Q: What does PBEsol+DMFT give for WMo2CrN4 (P-6m2)?
A: The highest long-lived on-site d-electron moment in the paramagnetic (PM) phase is 0.587 Bohr magnetons and the largest equal-time local magnetic moment of any d shell is 1.987 Bohr magnetons.

Task: estimate the PBEsol+DMFT result for IrCuS3 (C2/m).
Answer: highest long-lived on-site d-electron moment in the paramagnetic (PM) phase 0.000 Bohr magnetons, largest equal-time local magnetic moment of any d shell 0.286 Bohr magnetons and QP mass enhancement 1.000

Task: estimate the PBEsol+DMFT result for the Rb2VCl4Br2 (101) surface (I4/mmm) (11.5 Å film).
Answer: highest long-lived on-site d-electron moment in the paramagnetic (PM) phase 1.095 Bohr magnetons and largest equal-time local magnetic moment of any d shell 1.694 Bohr magnetons

Task: estimate the PBEsol+DMFT result for the NiSb2 (001) surface (Pa-3) (9.3 Å film).
Answer: highest long-lived on-site d-electron moment in the paramagnetic (PM) phase 0.039 Bohr magnetons, largest equal-time local magnetic moment of any d shell 0.967 Bohr magnetons and QP mass enhancement 1.108

Task: estimate the PBEsol+DMFT result for FePtPdCu (I-4m2).
Answer: highest long-lived on-site d-electron moment in the paramagnetic (PM) phase 2.878 Bohr magnetons and largest equal-time local magnetic moment of any d shell 3.009 Bohr magnetons

Task: estimate the PBEsol+DMFT result for a Na(Cr) center in cubic CrN (1 in 16) (remark: not the ground state).
Answer: highest long-lived on-site d-electron moment in the paramagnetic (PM) phase 2.505 Bohr magnetons and largest equal-time local magnetic moment of any d shell 2.813 Bohr magnetons

Task: estimate the PBEsol+DMFT result for a Nb(Si) center in Heusler MnFe2Si (1 in 8).
Answer: highest long-lived on-site d-electron moment in the paramagnetic (PM) phase 2.717 Bohr magnetons and largest equal-time local magnetic moment of any d shell 3.054 Bohr magnetons

Q: What does PBEsol+DMFT give for a neutral Li interstitial in Ba3TiFe2O9 (P-3m1) (30-atom cell)?
A: The highest long-lived on-site d-electron moment in the paramagnetic (PM) phase is 4.034 Bohr magnetons and the largest equal-time local magnetic moment of any d shell is 4.151 Bohr magnetons.

Q: What does PBEsol+DMFT give for a B(C) center (next to 1 Cr and 5 Ti) in CrTi3C2N2 (P4mm) (1 in 8)?
A: The highest long-lived on-site d-electron moment in the paramagnetic (PM) phase is 2.405 Bohr magnetons and the largest equal-time local magnetic moment of any d shell is 2.789 Bohr magnetons.

Task: estimate the PBEsol+DMFT result for a sheet of MnCoSe2 (P-4m2) (2 layers).
Answer: highest long-lived on-site d-electron moment in the paramagnetic (PM) phase 2.748 Bohr magnetons and largest equal-time local magnetic moment of any d shell 3.213 Bohr magnetons

Q: What does PBEsol+DMFT give for a Pd(Cu) center (site 1 of 2) in enargite-type Cu3PS4 (1 in 12) (remark: doubtful: the run may have ended in a false, metastable or unconverged electronic or spin state)?
A: The highest long-lived on-site d-electron moment in the paramagnetic (PM) phase is 0.026 Bohr magnetons and the largest equal-time local magnetic moment of any d shell is 0.468 Bohr magnetons.

Task: estimate the PBEsol+DMFT result for Nb3Hf3GeSi2 (P-62m).
Answer: highest long-lived on-site d-electron moment in the paramagnetic (PM) phase 0.085 Bohr magnetons, largest equal-time local magnetic moment of any d shell 1.709 Bohr magnetons and QP mass enhancement 1.061

Q: What does PBEsol+DMFT give for the LiVSe2 (11-20) surface (R3m) (6.7 Å film)?
A: The highest long-lived on-site d-electron moment in the paramagnetic (PM) phase is 0.233 Bohr magnetons and the largest equal-time local magnetic moment of any d shell is 1.787 Bohr magnetons.

Task: estimate the PBEsol+DMFT result for a Si(Ge) center (site 2 of 3) in HoCr6Ge6 (P6/mmm) (16.7% Si).
Answer: highest long-lived on-site d-electron moment in the paramagnetic (PM) phase 0.386 Bohr magnetons and largest equal-time local magnetic moment of any d shell 1.971 Bohr magnetons

Q: What does PBEsol+DMFT give for Ti2MnFePt2Al2 (P-4m2)?
A: The highest long-lived on-site d-electron moment in the paramagnetic (PM) phase is 1.012 Bohr magnetons and the largest equal-time local magnetic moment of any d shell is 1.861 Bohr magnetons.

Task: estimate the PBEsol+DMFT result for the MnRh3Pt (010) surface (P2_1/m) (5.7 Å film) (remark: not the ground state).
Answer: highest long-lived on-site d-electron moment in the paramagnetic (PM) phase 3.957 Bohr magnetons and largest equal-time local magnetic moment of any d shell 4.062 Bohr magnetons